r²SCAN+rVV10 gives a polar o-phase (Pca21) HfO2 (111) film with 5 layers of metal ions and vacuum on both sides (polar axis c, with 4 H2O taken up on each face and 1 × (H⁺ taken off on the positive face and H⁺ added on the negative face) per 45 Å² cell) (remark: not checked against measurements) an average bond length of 3-fold coordinated O at the positive polar surface of 2.12 Å, an average Bader charge of 3-fold coordinated O on the positive polar surface of -1.31 e, an average bond length of 4-fold coordinated O at the positive polar surface of 2.16 Å, an average Bader charge of 4-fold coordinated O on the positive polar surface of -1.33 e, a mean metal–OH distance for OH bonded to 1 metal atom at the positive polar face of 2.10 Å and a mean Bader charge on OH bonded to 1 cation at the positive polar face of -0.68 e.
r²SCAN+rVV10 gives a polar o-phase (Pca21) ZrO2 (101) film with 8 layers of metal ions and vacuum on both sides (polar axis c, with 3 H2O taken up on each face and 1 × (H⁺ taken off on the positive face and H⁺ added on the negative face) per 37 Å² cell) (remark: not checked against measurements) an average bond length of 3-fold coordinated O at the negative polar surface of 2.13 Å, an average Bader charge of 3-fold cation-coordinated oxygen at the negatively polarized surface of -1.32 e, a mean metal–OH distance for OH bonded to 1 metal atom at the negative polar face of 2.22 Å, a mean atoms-in-molecules (AIM) charge of OH linked to 1 cation on the negatively poled face of -0.70 e, a mean bond length ⟨d⟩ between OH and its 2 cation neighbours on the face with negative bound charge of 2.22 Å and a mean net charge from Bader analysis of OH with 2 cation neighbours on the polarisation's negative face of -0.71 e.
r²SCAN+rVV10 predicts that a free-standing (111) film of 5 cation layers cut from polar orthorhombic (Pca21) Hf0.5Zr0.5O2 (polar axis c, Hf and Zr in alternate planes, with 6 H2O taken up on each face per 45 Å² cell) (remark: not checked against measurements) has an average bond length of 3-fold coordinated O at the positive polar surface of 2.11 Å, an average Bader charge of 3-fold coordinated O on the positive polar surface of -1.32 e, an average bond length of 4-fold coordinated O at the positive polar surface of 2.19 Å, an average Bader charge of 4-fold coordinated O on the positive polar surface of -1.34 e, a mean metal–OH distance for OH bonded to 1 metal atom at the positive polar face of 2.18 Å and a mean Bader charge on OH bonded to 1 cation at the positive polar face of -0.70 e.